crystal & case & functional & remark & 200 °C forward rate constant, log10(k/s⁻¹) & 300 °C forward rate constant, log10(k/s⁻¹) & 400 °C forward rate constant, log10(k/s⁻¹) & log10 of the reverse rate constant in s⁻¹ at 300 °C, per site at unit coverages \\
\hline
the reaction Ir(EtCp)(cod)* → Ir(cyclo[C(CHCH3)CHCHCHCH])(cod)* + H* on Ir(211) & cod: 1,5-cyclooctadiene & harmonic transition-state theory on rev-vdW-DF2 & this method missed its lab check on barriers; an adsorbate's ring lies on the surface, and has nearly left its metal & 6.5 & 7.7 & 8.6 & -3.6 \\